Simulation summary

rhombohedral Zr2PtNiGe2 (R3m) was studied in MACE-MPA-0 (machine-learned potential), where its E_f equals -0.85 eV per atom. YRhInGa4 (P4/mmm) was studied in MS1 (remark: doubtful: it includes the strain energy of another functional's geometry), where its E_f equals -0.63 eV per atom. Within PBEsol, cubic Cs2CdZnF6 (Fm-3m) is found to have an E_f of -2.49 eV per atom. Within r2SCAN, trigonal Sc3HfSb2C2 (P3m1) is found to have an E_f of -0.90 eV per atom. orthorhombic Nb3Fe3Ni3In2Ga (Imm2) was studied in HSE06 (remark: doubtful: the cell isn't fully relaxed), where its E_f equals -0.09 eV per atom. rhombohedral KClF6 (R-3) was studied in r²SCAN+D3(BJ), where its E_f equals -1.30 eV per atom. monoclinic BaWAs3 (C2/m) was studied in TPSS (remark: doubtful: it includes the strain energy of another functional's geometry), where its E_f equals -0.25 eV per atom. Within MACE-MPA-0+D3(BJ) (machine-learned potential), triclinic In5GaAsP3Sb2 (P1) is found to have an E_f of -0.13 eV per atom. cubic SrLaAgSn (F-43m) was studied in HSE06, where its E_f equals -0.58 eV per atom. Within PBEsol+D3(BJ), NaYOsH6 (F-43m) is found to have an E_f of -0.57 eV per atom. Within r²SCAN+D3(BJ), rhombohedral Hf2PtSe6 (R-3) is found to have an E_f of -1.11 eV per atom. Within r2SCAN, Na3CdH5 (I4/mcm) is found to have an E_f of -0.14 eV per atom.